Simulation summary

a-HfO2 with a surface OH coverage of 6.7 per nm², reaction O-H* + HfCp(OMe)3 → O-Hf(OMe)3* + CpH (HfCp(OMe)3 = (cyclopentadienyl)trimethoxohafnium) at a full inhibitor layer of (dimethylamino)trimethylsilane (bound by SiMe3(NMe2) + H* → SiC3H9* + C2H7N; 2.5 per nm²), supercell area of 1.19 nm² by rev-vdW-DF2//r²SCAN+rVV10 (remark: not checked against measurements; one patch of a glass that a learned potential made) -> transition-state level, with the zero of energy at the separated reactants 1.55 eV, transition-state energy relative to the adsorbed state 2.28 eV, ETS(inhibited) − ETS(uninhibited), each at its best site 2.82 eV, ΔEr for forming the adsorbed products from the non-interacting reactants 1.37 eV, reaction energy from the separated reactants to the separated products -0.42 eV